Computed values

LDA predicts that silicon-site zinc (4-fold site) in rhombohedral IrNiSi4 (R-3m) (sublattice concentration 1/16) (remark: doubtful: it includes the strain energy of another functional's geometry) has a substitutional energy of 0.6 eV.

r2SCAN gives zinc-site silver in tetragonal Cu2ZnGeTe4 (I-4) (sublattice concentration 1/5) a substitutional energy of 0.9 eV.

BEEF-vdW predicts that sulfur-site arsenic (site 1 of 7) in trigonal Nb2Mo2S7Se (P3m1) (sublattice concentration 1/21) (remark: doubtful: it includes the strain energy of another functional's geometry) has a substitutional energy of 2.2 eV.

optB88-vdW gives N substituting for C (site 5 of 6) in TiMo3Si2C6 (P3m1) (1 in 24) (remark: doubtful: it includes the strain energy of another functional's geometry) a substitutional energy of -1.5 eV.

PET-OMat-S (machine-learned potential) predicts that zinc-site gold (site 1 of 2) in triclinic InZnBr3 (P1) (sublattice concentration 1/6) has a substitutional energy of 2.1 eV.

r2SCAN gives Al substituting for Zn in MgPd9Zn2 (P4/mmm) (1 in 8) a substitutional energy of -1.1 eV.

PBEsol gives zinc-site germanium in orthorhombic Cu2ZnSiSe4 (Pmn21) (sublattice concentration 1/4) a substitutional energy of 1.5 eV.

r2SCAN gives strontium-site zirconium in orthorhombic Sr2PdCu3Sn4 (C222) (sublattice concentration 1/6) a substitutional energy of 1.7 eV.

PBEsol predicts that magnesium-site barium (12-fold site) in anticotunnite Mg2Si (sublattice concentration 1/16) has a substitutional energy of 0.6 eV.

LDA gives mercury-site gallium (site 1 of 3) in orthorhombic CdHg6SeTe6 (Imm2) (sublattice concentration 1/12) (remark: doubtful: it includes the strain energy of another functional's geometry) a substitutional energy of 0.3 eV.

r2SCAN+rVV10 gives titanium-site niobium in C11b Ti2Pd (sublattice concentration 1/18) a substitutional energy of 0.6 eV.

PBEsol predicts that nickel-site lithium in rhombohedral LaNiO3 (R-3c) (sublattice concentration 1/8) (remark: doubtful) has a substitutional energy of -1.6 eV.

SevenNet-0 (machine-learned potential) gives V substituting for Ti (site 4 of 4) in HfTi7N8 (C2/m) (1 in 21) a substitutional energy of 1.8 eV.

SevenNet-0 (machine-learned potential) predicts that S substituting for O in LaCuO3 (R-3c) (1 in 24) has a substitutional energy of 2.5 eV.

rMS-RPBEl gives sulfur-site bromine (next to 1 Ge) in orthorhombic Ag2GeS3 (Cmc21) (sublattice concentration 1/24) (remark: doubtful: it includes the strain energy of another functional's geometry) a substitutional energy of 0.5 eV.

WC gives phosphorus-site selenium in monoclinic In5P2AsSb2 (Cm) (sublattice concentration 1/6) (remark: doubtful: it includes the strain energy of another functional's geometry) a substitutional energy of -0.2 eV.

MS0 predicts that bismuth-site lead (6-fold site) in pilsenite (Bi4Te3) (R-3m) (sublattice concentration 1/16) (remark: doubtful: it includes the strain energy of another functional's geometry) has a substitutional energy of -0.3 eV.

HSE06 gives tin-site gallium (next to 4 Si) in orthorhombic Sn3Ge3Si2 (Pmm2) (sublattice concentration 1/12) a substitutional energy of -0.1 eV.

HSE06 predicts that tantalum-site niobium in tetragonal Ta4CuTe4Se4 (I-4m2) (sublattice concentration 1/8) has a substitutional energy of -0.2 eV.

PBEsol predicts that praseodymium-site strontium in tetragonal PrNi2Ge2 (I4/mmm) (sublattice concentration 1/5) (remark: doubtful) has a substitutional energy of 0.9 eV.

PBEsol predicts that aluminum-site bismuth (site 4 of 7) in monoclinic MoAl4 (Cm) (sublattice concentration 1/24) has a substitutional energy of 1.2 eV.

HSE06 predicts that Ni substituting for Ru in B2 TiRu (Pm-3m) (1 in 16) has a substitutional energy of 2.0 eV.

MACE-MPA-0 (machine-learned potential) gives P substituting for Se in 2H-NbSe2 (P63/mmc) (1 in 16) (remark: doubtful: it includes the strain energy of another functional's geometry) a substitutional energy of 1.9 eV.

r2SCAN+SOC gives zirconium-site hafnium (site 2 of 3) in trigonal Zr3TiSb2As2 (P3m1) (sublattice concentration 1/12) (remark: doubtful: it includes the strain energy of another functional's geometry) a substitutional energy of 0.4 eV.